Compound, Case, Functional, Remark, Result
Si, "Au_Si-S_Si pair, spin-polarized, total moment 1 μB at charge state 0 and 0 μB at charge state -1", HSE06 hybrid DFT, such values missed their lab check, emission width at 0 K (hole capture at charge -1) 0.11 eV
clean Cu(100), "ordered monolayer of the thiol C11H22S (R-SH → RS* + ½ H2, R = undec-10-enyl), 2-molecule cell, 5.26 molecules/nm²", BEEF-vdW on rev-vdW-DF2 geometries, not checked against measurements, work function of the uncoated surface 4.74 eV
amorphous indium gallium zinc oxide with an atomic ratio of In:Ga:Zn = 3:1:1, "Zn atom (bonded to 4 O; 3.43 Å from the defect) at an O vacancy with one H 2.1 Å away (charge -1; as H on metal; the missing O was bonded to 1 In and 3 Zn; the metals nearest to the vacant site are Zn at 1.6 Å, Zn at 1.9 Å, In at 2.0 Å, Zn at 2.7 Å and Zn at 3.3 Å)", HSE06 on r2SCAN geometries, "such values missed their lab check; a learned potential made the glass; it may ionize in a larger cell; metals trap two of the electrons, and in HSE06 such forms are almost never as stable as charge +1", quadrupole coupling C_Q of ⁶⁷Zn 45.8 MHz
amorphous SiO2 with 4.1 OH per nm², "Hf atom (bonded to 4 O, and to O of the surface) of intact adsorbed Hf(OEt)4, coverage 0.34 per nm²", r2SCAN ΔSCF on r2SCAN+rVV10 geometries, "not checked against measurements; one small patch, and a learned potential made the glass; the surface is metastable, as it has a lower form; at best metastable, as a reacted form is lower; less sure for a transition metal in a compound", core-level Hf 4f7/2 binding-energy shift (relative to Hf bonded to 4 O in gaseous Hf(OEt)4) 0.36 eV; initial-state part of the Hf 4f7/2 shift (relative to Hf bonded to 4 O in gaseous Hf(OEt)4) 0.93 eV; final-state (screening) part of the Hf 4f7/2 shift (relative to Hf bonded to 4 O in gaseous Hf(OEt)4) -0.57 eV
GaN, "Mn_Ga-N_i pair, charge -1, Cs symmetry, local vibrational mode: the 3rd highest of 3, in a phonon gap", HSE06 at r2SCAN's lattice, "its lab check passed, but had no case like this", harmonic wavenumber 437 cm-1
pseudomorphic Al0.25Ga0.75N on GaN(0001), N atom (bonded to 4 Ga at 1.94 to 1.96 Å; 3.2 Å from the defect's centre; 3.5 Å into the GaN from the interface at the N face (000-1) of GaN) at an N vacancy (charge 0; spin moment 1 μB; 3.6 Å into the GaN from the interface at the N face (000-1) of GaN) in a stack, HSE06 ΔSCF, atoms' shifts narrowly missed their lab check; one small model of the interface; the alloy is an ordered stand-in; the mean of any spin-split line, core-level N 1s binding-energy shift (relative to the mean line inside the GaN without the defect) -0.15 eV
H interstitial in amorphous In-Sn-Zn-O (In:Sn:Zn = 1:1:1), "150-atom cell, configuration 5", r2SCAN meta-GGA, a learned potential made the glass; not checked against measurements; the RPA puts such levels lower in energy, "transition level below conduction band (+1/-1, between each charge's most stable site, counting only the hydride at -1) -1.14 eV"
amorphous indium gallium zinc oxide with an atomic ratio of In:Ga:Zn = 1:3:2, "Ga atom (bonded to 4 O; 3.64 Å from the defect) at interstitial H (charge -1; as a hydroxyl; nearest metals Ga at 2.5 Å, Zn at 2.5 Å, Zn at 2.6 Å, Ga at 2.7 Å and In at 2.9 Å)", LAK on r2SCAN geometries, "such values missed their lab check; a learned potential made the glass; metals trap two of the electrons, and in HSE06 such forms are almost never as stable as charge +1; includes a lasting rearrangement of the glass; the sign means little, as η is near 1", quadrupole coupling C_Q of ⁷¹Ga -19.7 MHz
amorphous In-Zn oxide (In:Zn = 1:2), "Zn atom (bonded to 4 O at 1.94 to 2.04 Å), defect-free, quenched sample 6", LAK on r2SCAN geometries, "such values missed their lab check; a learned potential made the glass; the sign means little, as η is near 1", quadrupole coupling C_Q of ⁶⁷Zn 19.4 MHz
amorphous indium gallium zinc oxide with an atomic ratio of In:Ga:Zn = 1:3:6, "O atom (bonded to 2 Ga and 1 Zn at 1.79 to 1.95 Å), quenched sample no. 8, free of defects", LAK on r2SCAN geometries, such values missed their lab check; a learned potential made the glass, quadrupole coupling C_Q of ¹⁷O 3.60 MHz
amorphous In-Ga oxide (In:Ga = 2:1), "O atom (bonded to 3 In and 1 Ga; 2.78 Å from the defect) at interstitial H (charge -1; as a hydroxyl; nearest metals In at 2.6 Å, In at 2.6 Å, In at 2.6 Å, Ga at 2.8 Å and In at 2.9 Å)", r2SCAN meta-GGA, "not checked against measurements; a learned potential made the glass; it may ionize in a larger cell; metals trap two of the electrons, and in HSE06 such forms are almost never as stable as charge +1; without the cell's charged background, about 0.2 eV higher per unit of positive charge; with the core hole its sign may differ", initial-state O 1s binding-energy shift (relative to its element's mean in the defect-free film) 0.03 eV; initial-state O 1s binding-energy shift (relative to the same atom without the defect) -0.23 eV
the aqueous cleavage of the Ge-O bond of Ge(OH)3-OGe(OH)3 (a cluster model of GeO2) by water, "6 further explicit waters, in pure water, an alternative to the lowest path found, associative path", ωB97M-V/SMD//B3LYP-D4, this method missed its lab check, Gibbs energy barrier at 25 °C (largest rise from the reactants or any minimum reached first) 40.4 kJ/mol
"Ge(100)-2×1 surface saturated with H–Ge–Ge–OH dimers, all oriented the same way within a row", "C atom (in C4H10AlO; bonded to H, O and 2 C) of the adsorbed product of the step O-H* + AlMe2(OiPr) → O-AlMe(OiPr)* + CH4, coverage 0.78 × 10¹⁴ cm⁻²", HSE06 ΔSCF on r2SCAN+rVV10 geometries, "its lab check passed, but had no case like this; the product may have lower forms", "core-level C 1s binding energy (from the vacuum level of the adsorbate-free surface, calibrated to one measured line) 290.66 eV"
gas-phase ligand exchange between RuH(O)F3 and BH3 to form RuH2(O)F2 and BH2F, -, ωB97X-D3(BJ), "a species has a lower, rearranged form", reaction entropy at 298 K and 1 bar 17.4 J/(mol K); zero-point contribution to the reaction enthalpy 3.2 kJ/mol
a shorted capacitor of tetragonal (P4mm) PbZr0.5Ti0.5O3 (001) between Rh-ended RhAl(001) electrodes, "17 cation planes thick, ending in PbO, ordered alloy, CsCl-type RhAl strained to fit the film, abrupt single-domain model", LDA on r2SCAN+rVV10 geometries, the same calculation in HSE06 missed its lab check; the electrode is strained by up to 5.2%, electron barrier (interface that the polarization points away from) 1.21 eV; electron barrier (interface that the polarization points toward) 0.73 eV; hole barrier (interface that the polarization points away from) 1.13 eV; hole barrier (interface that the polarization points toward) 1.61 eV
bare monoclinic HfO2(001), "ordered monolayer of the phosphonic acid C6H6F9O3P (R-PO(OH)2 → RPO3H* + H*, R = 1H,1H,2H,2H-perfluorohexyl, H* on a surface anion)", BEEF-vdW on rev-vdW-DF2 geometries, "this kind of calculation missed its lab check; at one density or more, protons moved, so the layer isn't quite the equation's product; at one density or more, includes a rearrangement of the surface", "packing density with the lowest energy per molecule (out of 1.9, 2.53 and 3.79) 1.90 molecules/nm²"
Pt, "platinum-vacancy-assisted migration of platinum-site palladium, path: the lowest for long-range travel", DFT (PBEsol), -, migration barrier 1.36 eV
hydrogen at an interstitial site near the junction of orthorhombic-phase HfO2(100) and amorphous SiO2, "d = 1.5 Å from interface 2 into a-SiO2, bonding: 1 O (q = +1), 1 Hf + 1 Si (q = -1)", HSE06 hybrid DFT, one site in one model; its depth differs with its charge, "net spin moment (charge state -1) 0.00 μB; length of the H atom's shortest bond, to Si (charge state -1) 1.637 Å; intrinsic atomic orbital (IAO) charge of the H atom (charge state -1) -0.28 e"
reaction Ir(EtCp)(cod)* → Ir(cyclo[CH2CH2CHCHCH2CHCHCH])(EtCp)* + H* on Ir(100), "cod: 1,5-cyclooctadiene", harmonic transition-state theory on RPBE//rev-vdW-DF2, -, log10 of the reaction probability per collision from the gas (300 °C) -12.2
one Cl atom on free-standing graphene with a six-atom hole (one ring), at its landing site, HSE06-D3(BJ) on r2SCAN+rVV10 geometries, -, net spin moment 1 μB; size of the largest atomic moment that opposes the main one (in its PAW sphere) 0.56 μB; size of the largest atomic moment (in its PAW sphere) 0.57 μB
O interstitial in amorphous In-Ga-Zn-O (In:Ga:Zn = 2:1:1), "where the defect of charge 0 is a peroxide species, first O coordinated to Ga at 2.05 Å and In at 2.49 and 2.60 Å, second to In at 2.15 and 2.21 Å", HSE06 (relaxed in HSE06), "a learned potential made the glass; not checked against measurements, and a related check on crystals missed; one site in one model; includes a lasting rearrangement of the glass; a lower form of another sort isn't counted", transition level below conduction band (0/-1) 0.07 eV; transition level above valence band (0/-1) 2.35 eV
SiH2CH3 adsorbed on Ru/Si-terminated CsCl-type RuSi(110) precovered with 2.1 tmm per nm², "0.97 nm² cell, tmm: trimethylenemethane", rev-vdW-DF2, -, shortest bond from adsorbate Si to surface Ru 2.40 Å; shortest bond from adsorbate Si to surface Si 2.85 Å; shortest bond from adsorbate H to surface Ru 1.72 Å; longest C-H bond length within the adsorbate 1.10 Å; C-Si bond length within the adsorbate 1.89 Å; longest Si-H bond length within the adsorbate 1.76 Å
added argon atom in amorphous TiN, "averaged over structural models, ZPE neglected", PBEsol on rescaled r2SCAN geometries, "not checked against measurements; the glass itself settled at a site, which makes this unsure; a most stable site has a host atom moved to another place, and a lower one may have been missed; leaves out a cell with no converged saddle; for H in metallic glasses such barriers are mostly above the measured ones; a learned potential made the glass", activation energy of diffusion 5.07 eV
"aqueous cleavage of the Ga-O bond of Ga(OH)2(H2O)-OSn(OH)3 (a cluster model of an oxide of In, Ga, Zn or Sn, such as IGZO or ITO) by acid hydrolysis with H3O⁺", "3 additional explicit water molecules, 1 M etchant, hydrolysis", ωB97M-V/C-PCM//B3LYP-D4, "this method missed its lab check; the change with temperature is unreliable; a structure keeps a stray imaginary mode; the metal has fewer neighbors than in many solids, so may react far more easily than its film; the metal may hold too few waters; ωB97M-V's barriers on metals are below measured ones; forms with a further bridge, which can be much lower, were left out", "log10 of the Eyring rate per bond in s⁻¹ (80 °C, 1 mol/L of etchant) 5.9; log10 of the Eyring rate per bond in s⁻¹ (160 °C, 1 mol/L of etchant) 7.2"